Simulation summary

Within r2SCAN+rVV10//rev-vdW-DF2, the decomposition of N<sub>2</sub>H<sub>4</sub>* to NH<sub>2</sub>NH* + H* over Ru(10-15) in the presence of coadsorbed cyclopentadienyl (Cp) at 1.8 nm⁻² (1.69 nm² surface supercell) (remark: the same calculation in rev-vdW-DF2 missed its lab check on clean surfaces' barriers) is found to have a reaction barrier measured from the adsorbed reactant of 0.71 eV and an E<sub>a</sub>,rev (from separately adsorbed products) of 1.37 eV. A native O interstitial in cubic O<sub>3</sub>Y<sub>2</sub> (total magnetization (μB): 1 for q = +1, 0 for q = 0) was studied in r²SCAN (remark: this method missed its lab check), where its (0/+) CTL above the VBM equals 0.09 eV and its (0/+) CTL below the CBM equals 4.59 eV. Within HSE, interstitial Zn near the interface in model 2 of a-SiO<sub>2</sub> on a-InGaZnO<sub>4</sub> (within amorphous SiO<sub>2</sub>, 0.7 Å off interface 1, attached to 4 O in charge state q = +2, to 4 O in charge state q = 0) (remark: one site in one model; one charge is only metastable; includes a wider rearrangement of the stack; this method missed its lab check) is found to have a +2/0 trap level above the valence band edge of amorphous SiO<sub>2</sub> of 4.12 eV and a separation between the amorphous SiO<sub>2</sub> conduction-band edge and the +2/0 trap level, E<sub>C</sub> − E<sub>t</sub> of 3.35 eV. the gas-phase silylation Mo(CH2CHCH2)Cp(CO)2 + SiHCl3 → Mo(SiCl3)Cp(CO)2 + CH3CHCH2 was studied in PW6B95-D3(BJ)//ωB97X-D3(BJ) (remark: not checked against measurements; DFT didn't confirm the whole path; part of the path wasn't followed, so the barrier may be higher), where its enthalpy of the singlet transition state relative to the separated reactants at 298 K equals 77.0 kJ/mol. Within PBEsol ΔSCF on HSE06 geometries, an added F atom (bonded to 1 Si at 1.59 Å; 0.8 Å into the amorphous SiO2 from the Si/SiO2 interface at the channel's upper face) at a Si dangling bond (backed by two Si and one O) with added F (charge 0; 0.2 Å into the amorphous SiO2 from the Si/SiO2 interface at the channel's upper face) in a stack of HfO<sub>2</sub>/nitrided SiO<sub>2</sub>/Si(001) (remark: atoms' shifts narrowly missed their lab check; one small model of the interface) is found to have a F 1s BE (vs. Si VBM, calibrated to one measured peak) of 685.57 eV. The complex formed by Mg on the Al site and Hf on the Al site in wurtzite AlN (charge +1, spin 1/2, about Cs symmetry, nucleus: Mg with 4 N at 1.99 to 2.18 Å, part of the defect, 2.18 Å from the atom with the most spin) was studied in DD-PBE0 on HSE06 geometries (remark: the isotropic part lacks core polarization), where its ²⁵Mg isotropic hyperfine coupling constant equals 7.78 MHz and its ²⁵Mg axial hyperfine parameter b (A∥ = a + 2b) equals -2.20 MHz. Within ωB97M-V//r2SCAN+rVV10, the reaction HfH* + F* + H2(g) → HfH2* + HF(g) at the added Hf atom (originally bonded to 6 F) on HfF<sub>4</sub>(100) with an extra HfF<sub>4</sub> formula unit (surface unit cell of 1.52 nm²) (remark: not checked against measurements) is found to have a reaction energy of ligand uptake of 2.08 eV. Within GGA-PBEsol, Ca at the Σ5 (310)[001] symmetric tilt grain boundary in bcc Mo (one solute atom per 0.78 nm²) (remark: the same calculation in r2SCAN missed its lab check) is found to have a solute binding energy at the most stable site relative to a substitutional site in bulk Mo, negative if bound of -0.94 eV. Within TASK, a Ga dangling bond (backed by three N) with the Ga replaced by Ge, near the interface of SiO<sub>2</sub> on the polar faces of Al<sub>0.25</sub>Ga<sub>0.75</sub>N (0.5 Å into Al<sub>0.25</sub>Ga<sub>0.75</sub>N from its metal-face (0001) plane, which forms interface 1 with SiO<sub>2</sub>) (remark: one site in one model; a metastable level in HSE06; includes a wider rearrangement of the stack; the carrier is trapped on other atoms nearby; the same calculation in HSE06 missed its lab check) is found to have an energy of the 0/-1 transition level relative to the valence-band edge of Al<sub>0.25</sub>Ga<sub>0.75</sub>N of 3.46 eV. bulk solid Be<sub>4</sub>(NO<sub>3</sub>)<sub>6</sub>O (crystalline molecular solid of P3 symmetry, 3 formula units per primitive unit cell) was studied in PBE0-D4//rev-vdW-DF2 (remark: the same calculation in rev-vdW-DF2 missed its lab check on differences between like compounds), where its electronic sublimation energy (no vibrational corrections) equals 106.4 kJ/mol, its sublimation enthalpy ΔH<sub>sub</sub> at 298 K equals 101.6 kJ/mol and its D4 dispersion correction to the static sublimation energy equals 112.3 kJ/mol. Ge on the Cd site in ordered Mg<sub>0.75</sub>Cd<sub>0.25</sub>Te [P-43m, #215] (ordered phase of the alloy) was studied in HSE, where its nearest-neighbor Ge-Te distance (charge state +1) equals 2.76 Å and its off-centre displacement of the Ge atom at charge +1 equals 0.00 Å. the reaction Rh(CH2CHCH2)(CO)2* → Rh(CH2CCH2)(CO)2* + H* on Si-terminated MnP-type RhSi(011) (axes b < a < c) precovered with 12.6 H per nm² (1.58 nm² cell) was studied in RPBE//rev-vdW-DF2 (remark: the layer rearranges into a higher form than its reference, and a lower one may exist; the barrier may be too low, as DFT didn't follow the whole path), where its apparent activation energy relative to the gas-phase reactant equals 2.29 eV and its change in apparent activation energy relative to the clean surface, both measured from the gas phase equals 1.60 eV.